First-principles data

Crystal  Case  Theory  Remark  Stable charge with the Fermi level at the VBM of In0.5Ga0.5As [e]  Stable charge with the Fermi level at the CBM of In0.5Ga0.5As [e]
As at the Ga site near the cation-terminated In0.5Ga0.5As(001) interface with Al2O3 on top  3.1 Å below interface 1 on the In0.5Ga0.5As side, top Al2O3/cation-terminated In0.5Ga0.5As(001) interface  TASK  one site in one model; shallow levels aren't counted; the defect moves or rebonds away from this site  2  0.00